DFT results

Formula & Space group & System & Theory & Formation energy [eV atom⁻¹] & experiment \\
\hline
CuBe2CrO4 & R-3m & - & r²SCAN+U & -2.35 & - \\
KScW2O8 & C2/m & - & r²SCAN & -2.66 & - \\
ThAu2 & P6/mmm & - & r²SCAN & -0.78 & - \\
SrIn2P2 & P63/mmc & - & PBE & -0.62 & - \\
Ni2MnSe3 & P-6m2 & - & r²SCAN+rVV10 & -0.55 & - \\
LiSiBO4 & I-4 & - & PBE & -2.56 & - \\
Sr2LuSbO6 & Fm-3m & - & r²SCANh & -2.92 & - \\
VFe2B2 & Pmmn & - & r²SCAN & -0.48 & - \\
LiNi3O4 & Immm & - & r²SCAN+U & -1.36 & - \\
Pd2HgSb2 & P3m1 & nonmagnetic calculation & r²SCAN+rVV10 & -0.28 & - \\
LiMnSb & F-43m & - & r²SCAN & -0.46 & - \\
CsEuCl3 & Pnma & - & PBE & -2.30 & - \\
CdTa2O6 & P42/mnm & - & r²SCAN & -2.73 & - \\
NaNiSe2 & R-3m & - & r²SCAN+rVV10 & -0.66 & - \\
La2GeBr2 & R-3m & - & r²SCAN+rVV10 & -1.73 & - \\
BaSrHg2O4 & R3m & - & HSEsol & -1.70 & - \\
ferruccite (NaBF4) & Cmcm & - & r²SCAN & -3.17 & formation enthalpy -1843.5 kJ/mol, or -3.1844 eV/atom (298 K) \\
DyRh4Pb & P63mc & - & r²SCAN & -0.42 & - \\
LiLa2Sb4 & P-4m2 & - & r²SCAN & -0.95 & - \\
Yb2PdGe6 & Amm2 & - & r²SCAN & -0.43 & - \\
PbYCl5 & P21/c & - & r²SCAN+rVV10 & -2.15 & - \\
TiIrGe & P63/mmc & - & PBE & -0.66 & - \\
SrCaSi2P4 & I-4 & - & r²SCAN+rVV10 & -0.81 & - \\
LaNiH7 & P63/mmc & - & r²SCAN & -0.29 & - \\